Y4CoAg in F-43m by r2SCAN -> wavelength (dip in reflectance) 530 nm, reflectance (dip in reflectance) 55 %
HfZr3As4 in P3m1, No. 156 by r2SCAN -> wavelength (dip in reflectance) 440 nm, reflectance (dip in reflectance) 38 %
ScHf4S8 in R-3m, No. 166 by r2SCAN -> wavelength (dip in reflectance) 630 nm, reflectance (dip in reflectance) 11 %
Sc3RhGa3Si2 in P-62m, No. 189 by r2SCAN -> wavelength (dip in reflectance) 520 nm, reflectance (dip in reflectance) 45 %
MgHfZr2 in R-3m, No. 166 by r2SCAN -> wavelength (dip in reflectance) 410 nm, reflectance (dip in reflectance) 53 %
LaCuPb in P63/mmc by r2SCAN -> wavelength (dip in reflectance) 410 nm, reflectance (dip in reflectance) 40 %
Ca2IrPd3As4 in P-4m2 by r2SCAN -> wavelength (dip in reflectance) 440 nm, reflectance (dip in reflectance) 32 %
ThGeSe in I4/mmm, No. 139 by r2SCAN -> wavelength (dip in reflectance) 650 nm, reflectance (dip in reflectance) 31 %
TlNi2S2 in I4/mmm by r2SCAN -> wavelength (dip in reflectance) 400 nm, reflectance (dip in reflectance) 26 %
RuZn2Si in P63/mmc by r2SCAN -> wavelength (dip in reflectance) 720 nm, reflectance (dip in reflectance) 36 %
Ti2Fe2Ni2GaAl in P-4m2, No. 115 by r2SCAN -> wavelength (dip in reflectance) 460 nm, reflectance (dip in reflectance) 48 %
BaMgIn in P4/nmm, No. 129 by r2SCAN -> wavelength (dip in reflectance) 480 nm, reflectance (dip in reflectance) 36 %